DFT results

LiTl3F6 (Fm-3m) / r²SCAN / rms displacement along one axis at 298 K (Li) 0.150 Å / rms displacement along one axis at 298 K (Tl) 0.146 Å / rms displacement along one axis at 298 K (F) 0.165 Å
Pb2PdCl6 (P2_1/c) / r2SCAN+rVV10 / rms displacement along one axis at 298 K (Pb) 0.145 Å / rms displacement along one axis at 298 K (Pd) 0.118 Å / rms displacement along one axis at 298 K (Cl) 0.149 Å